Simulation summary

WC predicts that B2 CoGa (+2% uniaxial deformation along [001], cell otherwise fixed) (remark: doubtful: the average over energy may be far from the value at the Fermi level itself, and can even change the other way) has a density of electronic states g(E) within roughly 0.2 eV on either side of the Fermi level of 0.673 states/eV per atom and a mean Fermi velocity ⟨v$_{F}$⟩ of 2.708 10⁵ m/s.